Within r2SCAN, an O atom (bonded to 4 Zn; 3.46 Å from the defect) at interstitial H (charge -1; as a hydroxyl; nearest metals Zn at 2.7 Å, In at 2.7 Å, In at 2.8 Å, Zn at 2.8 Å and In at 3.0 Å) in a-In-Zn-O (cation ratio In:Zn = 1:1) (remark: not checked against measurements; a learned potential made the glass; it may ionize in a larger cell; metals trap two of the electrons, and in HSE06 such forms are almost never as stable as charge +1; includes a lasting rearrangement of the glass; without the cell's charged background, about 0.2 eV higher per unit of positive charge; with the core hole its sign may differ) is found to have an initial-state O 1s binding-energy shift (relative to its element's mean in the defect-free film) of 0.12 eV and an initial-state O 1s binding-energy shift (relative to the same atom without the defect) of 0.11 eV. Within r2SCAN, an O atom (bonded to 1 In and 3 Ga; 3.70 Å from the defect) at interstitial H (charge +1; as a hydroxyl; nearest metals In at 2.5 Å, In at 2.7 Å, Ga at 3.0 Å, In at 3.2 Å and In at 3.3 Å) in In-Ga-Zn oxide (amorphous, 1:4:1 metal atomic ratio) (remark: not checked against measurements; a learned potential made the glass; without the cell's charged background, about 0.2 eV higher per unit of positive charge; with the core hole its sign may differ) is found to have an initial-state O 1s binding-energy shift (relative to its element's mean in the defect-free film) of 1.08 eV and an initial-state O 1s binding-energy shift (relative to the same atom without the defect) of 0.56 eV. An O atom (bonded to 2 In and 1 Zn; 3.93 Å from the defect) at an O vacancy holding one H (charge -1; as H on metal; the missing O was bonded to 1 In and 3 Zn; nearest metals Zn at 1.9 Å, Zn at 2.0 Å, Zn at 2.1 Å, In at 2.1 Å and Zn at 3.0 Å) in a-In-Zn-O (cation ratio In:Zn = 1:3) was studied in r2SCAN (remark: not checked against measurements; a learned potential made the glass; it may ionize in a larger cell; metals trap two of the electrons, and in HSE06 such forms are almost never as stable as charge +1; without the cell's charged background, about 0.2 eV higher per unit of positive charge; with the core hole its sign may differ), where its initial-state O 1s binding-energy shift (relative to its element's mean in the defect-free film) equals -0.13 eV and its initial-state O 1s binding-energy shift (relative to the same atom without the defect) equals 0.12 eV. Within r2SCAN, an O atom (bonded to 3 Ga; 3.17 Å from the defect) at interstitial H (charge -1; as H on metal; nearest metals Zn at 1.7 Å, In at 1.9 Å, Zn at 2.7 Å, In at 2.9 Å and Ga at 3.3 Å) in non-crystalline InGaZnO₄ (remark: not checked against measurements; a learned potential made the glass; usually not the lowest form at this charge; includes a lasting rearrangement of the glass; without the cell's charged background, about 0.2 eV higher per unit of positive charge; with the core hole its sign may differ) is found to have an initial-state O 1s binding-energy shift (relative to its element's mean in the defect-free film) of -0.06 eV and an initial-state O 1s binding-energy shift (relative to the same atom without the defect) of -0.11 eV. An O atom (bonded to 3 In; 3.55 Å from the defect) at an O vacancy (charge 0; the missing O was bonded to 1 In and 3 Ga; nearest metals In at 1.8 Å, Ga at 2.0 Å, Ga at 2.3 Å, Ga at 2.3 Å and Zn at 3.5 Å) in amorphous In-Ga-Zn oxide (In:Ga:Zn = 2:3:1) was studied in r2SCAN (remark: not checked against measurements; a learned potential made the glass; with the core hole its sign may differ), where its initial-state O 1s binding-energy shift (relative to its element's mean in the defect-free film) equals -0.62 eV and its initial-state O 1s binding-energy shift (relative to the same atom without the defect) equals -0.23 eV. Within r2SCAN, an O atom (bonded to 3 Ga; 3.93 Å from the defect) at interstitial H (charge +1; as a hydroxyl; nearest metals Zn at 2.5 Å, In at 2.5 Å, Ga at 2.5 Å, Zn at 2.6 Å and In at 2.7 Å) in In-Ga-Zn oxide (amorphous, 1:3:2 metal atomic ratio) (remark: not checked against measurements; a learned potential made the glass; without the cell's charged background, about 0.2 eV higher per unit of positive charge; with the core hole its sign may differ) is found to have an initial-state O 1s binding-energy shift (relative to its element's mean in the defect-free film) of 0.20 eV and an initial-state O 1s binding-energy shift (relative to the same atom without the defect) of -0.49 eV. An O atom (bonded to 3 In; 3.37 Å from the defect) at an O vacancy holding two H (charge 0; as two H on metals; the missing O was bonded to 4 In; nearest metals In at 2.0 Å, In at 2.1 Å, In at 2.9 Å, In at 3.2 Å and In at 3.6 Å) in non-crystalline In₂O₃ was studied in r2SCAN (remark: not checked against measurements; a learned potential made the glass; the structure isn't a minimum in HSE06; with the core hole its sign may differ), where its initial-state O 1s binding-energy shift (relative to its element's mean in the defect-free film) equals -0.25 eV and its initial-state O 1s binding-energy shift (relative to the same atom without the defect) equals 0.24 eV. An O atom (bonded to 2 In and 1 Ga; 3.49 Å from the defect) at interstitial H (charge -1; as a hydroxyl; nearest metals Ga at 2.4 Å, Ga at 2.4 Å, Ga at 2.6 Å, In at 2.9 Å and In at 3.1 Å) in a-In-Ga-O (cation ratio In:Ga = 1:1) was studied in r2SCAN (remark: not checked against measurements; a learned potential made the glass; it may ionize in a larger cell; metals trap two of the electrons, and in HSE06 such forms are almost never as stable as charge +1; includes a lasting rearrangement of the glass; without the cell's charged background, about 0.2 eV higher per unit of positive charge; with the core hole its sign may differ), where its initial-state O 1s binding-energy shift (relative to its element's mean in the defect-free film) equals 0.47 eV and its initial-state O 1s binding-energy shift (relative to the same atom without the defect) equals 0.21 eV.